Within r²SCAN, RuCo6Rh2 (space group Immm) (remark: doubtful: it includes the strain energy of another functional's geometry) is found to have an energy of mixing from RuRh8 and RuCo8 in the I4/mmm structure of 286.3 meV/atom.